Simulation summary

r²SCAN on HSE06 geometries gives the (Al_Ti + Mg_Ti) complex in rutile (TiO2) (charge 0, spin 1/2, about C1 symmetry, nucleus: Ti with 6 O at 1.80 to 2.11 Å, 3.93 Å from the atom with the most spin) (remark: a lower, rearranged state exists; the sign means little, as η is near 1) a CQ(⁴⁷Ti) of -18.5 MHz.